Computed values

* intermediate IM2 in the Si-O bond-breaking reaction of OH⁻(aq) with the SiO2 model cluster SiF3-OSi(OH)3, 6 further explicit waters, etchant at 1 mol/L, associative path; at this point: adduct: B3LYP-D4/C-PCM Si-O bond distance (bond to the leaving group) 1.651 Å
* monoclinic hafnium(IV) oxide (P21/c), N–Ta defect pair (N_O–Ta_Hf), O site surrounded by 4 Hf atoms averaging 2.20 Å away, m_tot(q = +1) = 1 μB, m_tot(q = 0) = 0 μB, q = +1 not in its ground-state configuration: DD-r2SCAN (remark: one charge is never the lowest (negative U); such values missed their lab check) 0 K emission peak width (FWHM) for capture of a CBM electron by the +1 charge state 0.55 eV
* Mo((CH3)3CN)2(N(CH3)2)2* → Mo(CH3C(CH2)(CH3)N)((CH3)3CN)(N(CH3)2)2* + H* on Mo(321) with 9.0 NH/nm² preadsorbed, 1.67 nm² surface supercell: r2SCAN+rVV10//rev-vdW-DF2 (remark: the same calculation in rev-vdW-DF2 missed its lab check on clean surfaces' barriers; the barrier may be far too high, as the path may not begin at the reactant's lowest pose; the search may have missed a lower arrangement of the layer; any barrier to entering the layer is left out) ETS − E(gas-phase reactant) -0.13 eV
* tetragonal SrTiO3 (I4/mcm), vanadium (V, which isn't a vacancy) on Ti's site, net spin 0 μB at charge +1 and 1 μB at charge 0: HSE (remark: depends on the cell's size; may include a distortion of the host itself) configuration coordinate displacement ΔQ for the +1/0 transition 2.31 amu^½ Å, maximum displacement of any atom between the q = +1 and q = 0 geometries 0.16 Å
* rutile tin(IV) oxide, Ga–Sb defect pair (Ga_Sn–Sb_Sn), charge +1, spin 1/2, about Cs symmetry, nucleus: Sn with 6 O at 2.00 to 2.18 Å, 2.18 Å from the atom with the most spin: HSE (remark: the isotropic part lacks core polarization) smallest-magnitude principal value of the ¹¹⁹Sn hyperfine tensor 105 MHz, A(¹¹⁹Sn) principal value (middle in magnitude) 109 MHz, largest-magnitude principal value of the ¹¹⁹Sn hyperfine tensor 122 MHz
* hydroxylated α-cristobalite SiO2(101) (single silanols, 4.9 OH/nm²), O atom (in C4H10AlO3; bonded to O and C) of the adsorbed product of the step O-AlEt2* + O3 → O-AlEt(OOOEt)* (earlier: AlEt3 monomer binds at O-H and loses Et as C2H6), at a coverage of 0.61/nm²: r2SCAN on r2SCAN+rVV10 geometries (remark: the product may have lower forms) initial-state Bader charge of O (no core hole) -0.56 e, Bader atomic charge q(O) in the core-hole final state, hole charge counted -0.31 e, adsorbate's uptake of Bader electrons in response to core ionisation (overstates the charge transfer) 0.10
* ScPtGa (Pnma): RPBE (remark: not checked against measurements) (ρ₀λ)_a, constant mean free path 9.96 ×10⁻¹⁶ Ω m², resistivity–mean free path product for transport along b, constant-λ approximation 13.9 ×10⁻¹⁶ Ω m², ρ₀λ product along c (constant mean free path approximation) 23.6 ×10⁻¹⁶ Ω m², directionally averaged resistivity–mean free path product, constant-λ approximation 14.0 ×10⁻¹⁶ Ω m²
* HfAl2O5 (amorphous), reaction Hf-O + H2 → Hf-H + H-O of one molecule with one Hf-O bond, lowest of all such bonds tested: r2SCAN+rVV10 (remark: this method missed its lab check on reaction energies; a learned potential made the glass; the search is unsure in glasses with a metal; the attacked bond doesn't fully break) reaction energy relative to the gas-phase molecule and the pristine glass (negative = exothermic) 0.52 eV
* the aqueous cleavage of the Hf-N bond of HfF3-NHHf(OH)3 (a cluster model of the oxidised surface of a nitride of Hf) by OH⁻, 3 further explicit waters, etchant at 1 mol/L, hydrolysis: ωB97M-V/SMD//B3LYP-D4 (remark: this method missed its lab check; includes the metal's uptake of water; the metal may hold too few waters; forms with a further bridge, which can be much lower, were left out) electronic energy change on forming the reactant complex from the isolated reactants -345.6 kJ/mol, ΔE‡ for Hf–N cleavage relative to separated reactants -268.3 kJ/mol, ΔE_elec of the product complex vs. separated reactants -363.0 kJ/mol
* gallium monoarsenide (GaAs), S–H defect pair (S_As–H_i), charge +1, spin 1/2, about C3v symmetry, nucleus: H with 1 S at 1.60 Å and 1 Ga at 1.76 Å, part of the defect, 1.6 Å from the atom with the most spin: PBEsol on HSE06 geometries (remark: this charge is never the stable one) isotropic ¹H HFCC a_iso 179 MHz, ¹H anisotropic hyperfine constant b (A∥ = a + 2b) 14.6 MHz, Voronoi spin population of the atom 0.218 electrons
* V_C near the interface of SiO2 on the polar faces of 4H-SiC, model 3, 3.2 Å into 4H-SiC from interface 2 (C face, (000-1), 4H-SiC/SiO2), site bonded to 4 Si: HSE (remark: one site in one model; a metastable level; a nearby site is lower; a lower state of another sort isn't counted; includes a wider rearrangement of the stack; involves a charge that breaks a bond of the interface's own; this method missed its lab check) (+1/0) charge transition level above the VBM of 4H-SiC 1.07 eV, energy of the 4H-SiC CBM above the +1/0 transition level 2.06 eV, (+1/0) charge transition level above the VBM of amorphous SiO2 3.76 eV, EC − Et (+1/0, a-SiO2) 3.72 eV
* a CuInP2S6-type monolayer of CuLaP2S6, uniform polarization reversal at fixed lattice, at the transition state: r2SCAN+rVV10 (remark: not checked against measurements) shortest lanthanum–sulfur distance for 6-coordinate lanthanum 2.87 Å, largest La-S separation within the 6-atom coordination shell of La 2.96 Å, shortest copper–sulfur distance for 6-coordinate copper 2.34 Å, largest Cu-S separation within the 6-atom coordination shell of Cu 3.11 Å
* NH-decorated S vacancy near the interface of amorphous HfO2 on a MoS2 monolayer, at a depth of 1.5 Å in single-layer MoS2 from interface 1: r2SCAN+rVV10 (remark: one site in one model; the passivant doesn't stay bonded at the defect; this method missed its lab check) relaxed O-H bond length, charge 0 0.992 Å, harmonic O-H bond-stretching frequency, q = 0 3179 cm⁻¹, harmonic O-D bond-stretching wavenumber, charge state q = 0 2314 cm⁻¹
* cubic scandium sesquioxide, N–H defect pair (N_O–H_i), lowest-energy configuration for each charge state: HSE (remark: not checked against measurements) relaxation volume in charge state 0 3.3 Å^3, minimum dE_f/dε over defect orientations for biaxial tensile strain in the (001) plane, charge state 0 -56 meV/%, largest (most positive or least negative) strain derivative of the formation energy among defect orientations, (001) biaxial tension, q = 0 -21 meV/%, lowest slope of formation energy vs. tensile strain among defect orientations, uniaxial stress along [110], charge 0 -39 meV/%, maximum ∂E_form/∂ε over orientations, uniaxial tension along [110] with lateral relaxation, charge state 0 2 meV/%
* (SH + H)/Ge(100)-(2×1) with one pair on every dimer and all pairs oriented alike along the row, band of the antisymmetric C-H stretch of CH3 bonded to N (the lower in wavenumber of 2 such; 9 modes per cell) at the reacting site after the step S-H* + Hf(NMe2)4 → S-Hf(NMe2)3* + HNMe2, 1.3 nm² supercell: GGA-PBEsol (remark: not checked against measurements; the product may have lower forms; rough, from few k-points) IIR per cell (in-plane, x + y) 270 km/mol
* B-for-Si substitution at an undercoordinated Si site (three Si–N back bonds, one dangling bond) near the interface in SiO2-capped Si3N4, 6.8 Å from interface 1 on the amorphous Si3N4 side: TASK (remark: one site in one model; a metastable level in HSE06; the carrier is trapped on other atoms nearby; the same calculation in HSE06 missed its lab check) (-1/-2) charge transition level above the VBM of amorphous Si3N4 2.04 eV
* interstitial O near the a-HfO2/a-In2O3 interface, 6.9 Å from interface 1 in a-In2O3, bonded to 2 O for q = +2 and to 4 In for q = -2: TASK (remark: one site in one model; shallow levels aren't counted; its depth differs with its charge) energetically favored charge state with the Fermi level at the top of the valence band of amorphous In2O3 2 e, most stable charge state when EF lies at the CBM of a-In2O3 -2 e
* amorphous Ta2O5 surface with an OH density of 4.7 nm⁻², reaction O-H* + O-AlMe2* → (O)2AlMe* + CH4 (later ligand exchange; following O-H* + AlMe3 → O-AlMe2* + CH4; the grafted Al is bonded to one O and one OH of the surface), surface cell area 1.27 nm²: HSE06-D3(BJ)//r2SCAN+rVV10 (remark: r2SCAN+rVV10 missed its lab check on barriers; one patch of a glass that a learned potential made) E_act 1.04 eV, barrier for the back reaction of the adsorbed products 1.26 eV
* reactant complex of the gas-phase abstraction Cu(iPr-amd) + NH2 → Cu(CH3CH(CH2)NC(CH3)NCH(CH3)CH3) + NH3, doublet; iPr-amd: N,N'-diisopropylacetamidinate: r2SCAN-D4//ωB97X-D3(BJ) (remark: not checked against measurements) 298 K enthalpy referenced to the isolated reactants -271.2 kJ/mol
* the aqueous cleavage of the Si-C bond of SiF3-CH=CH2 (a cluster model of a low-k film, as made or after a plasma) by F⁻, 3 further explicit waters, etchant at 1 mol/L, associative path: ωB97M-V/C-PCM//B3LYP-D4 (remark: this method missed its lab check) relative Gibbs energy of the pre-reactive complex (25 °C, separated reactants as zero) 40.8 kJ/mol, Gibbs free energy at 25 °C of adduct intermediate Int1 referenced to the infinitely separated reactants -19.5 kJ/mol, ΔG‡(TS2) with respect to the separated reactants for Si–O bond formation at 25 °C 1.2 kJ/mol, ΔG(IM2) relative to isolated reactants (adduct, T = 25 °C) -2.3 kJ/mol, Gibbs free energy of TS3 relative to separated reactants, Si-C cleavage with H transfer, at 25 °C 91.7 kJ/mol, relative Gibbs energy of the post-reaction complex (25 °C, separated reactants as zero) -116.6 kJ/mol
* F diffusion along the W(110)/N-terminated TiN(111) coincidence interface, 14:13 lattice match, 0.8° rotation, strains of 0.8% and -2.2% in TiN: GGA-PBEsol (remark: the same calculation in r2SCAN missed its lab check; an idealized interface; metastable, as the host can rebuild around the defect) energy of interstitial F above the most favourable F configuration there 1.12 eV
* Al2SbAs (P-4m2), interstitial Cu atom, alloy with an ordered atomic arrangement: r2SCAN+rVV10 with HSE06 band edges (remark: a lower state may be missing) max. stable charge state q 1 e, lowest stable charge state 0.00 e
* cluster of 2 Zn atoms on the bare RuAl(110) surface, lowest in energy among the heaped or upright isomers: GGA-PBEsol minimum Zn-Zn interatomic distance in the cluster 2.49 Å, shortest bond length to surface Ru 2.48 Å, net atomic charge summed over the cluster, Bader method 0.18 e, net spin magnetisation of the cluster by Hirshfeld partitioning 0.0 μ_B, adhesion energy from a single-point free-cluster reference at the supported geometry (positive if bound) 2.49 eV
* alpha-aluminum(III) oxide, Ge–Zn defect pair (Ge_Al–Zn_Al), charge +1, spin 1/2, about C1 symmetry, nucleus: O with 4 Al at 1.86 to 1.98 Å, 4.62 Å from the atom with the most spin: r2SCAN on HSE06 geometries (remark: in a test radical the isotropic part was over 25% off the all-electron value) isotropic ¹⁷O hyperfine constant A_iso -5.24 MHz, anisotropic part b of the ¹⁷O hyperfine interaction (A∥ = a_iso + 2b) -5.97 MHz